r2SCAN predicts that hexagonal Au$_{6}$Ca$_{2}$Ge$_{3}$ (space group P-62m) has an imaginary part of the interband dielectric function at 3 eV of 8.0 and an imaginary part of the interband dielectric function at 5 eV of 5.7.
r2SCAN gives tetragonal InRhCa$_{2}$Sr (space group P4/mmm) an imaginary part of the interband dielectric function at 3 eV of 7.6 and an imaginary part of the interband dielectric function at 5 eV of 4.0.
r2SCAN predicts that orthorhombic CuSc$_{3}$Si$_{2}$ (space group Pnma) has an imaginary part of the interband dielectric function at 3 eV of 9.5 and an imaginary part of the interband dielectric function at 5 eV of 9.6.
r2SCAN predicts that orthorhombic Au$_{5}$Ca$_{6}$P (space group Cmmm) has an imaginary part of the interband dielectric function at 3 eV of 5.6 and an imaginary part of the interband dielectric function at 5 eV of 5.7.
r2SCAN predicts that tetragonal Ga$_{2}$AuPdMg$_{2}$Li$_{2}$ (space group P-4m2) has an imaginary part of the interband dielectric function at 0.5 eV of 57, an imaginary part of the interband dielectric function at 0.75 eV of 20, an imaginary part of the interband dielectric function at 1 eV of 9.7, an imaginary part of the interband dielectric function at 1.25 eV of 5.7, an imaginary part of the interband dielectric function at 1.5 eV of 3.4 and an imaginary part of the interband dielectric function at 2 eV of 1.7.
r2SCAN predicts that rhombohedral Fe$_{6}$CN (space group R-3) has an imaginary part of the interband dielectric function at 3 eV of 16 and an imaginary part of the interband dielectric function at 5 eV of 8.7.
r2SCAN+U predicts that rhombohedral Pu$_{2}$Br$_{4}$F (space group R-3m) has an imaginary part of the interband dielectric function at 0.5 eV of 0.00, an imaginary part of the interband dielectric function at 0.75 eV of 0.01, an imaginary part of the interband dielectric function at 1 eV of 0.28, an imaginary part of the interband dielectric function at 1.25 eV of 0.17, an imaginary part of the interband dielectric function at 1.5 eV of 0.16 and an imaginary part of the interband dielectric function at 2 eV of 0.27.
r2SCAN gives monoclinic GaCa$_{2}$Ge (space group P2$_{1}$/m) an imaginary part of the interband dielectric function at 0.5 eV of 3.4, an imaginary part of the interband dielectric function at 0.75 eV of 3.8, an imaginary part of the interband dielectric function at 1 eV of 7.0, an imaginary part of the interband dielectric function at 1.25 eV of 8.6, an imaginary part of the interband dielectric function at 1.5 eV of 13 and an imaginary part of the interband dielectric function at 2 eV of 17.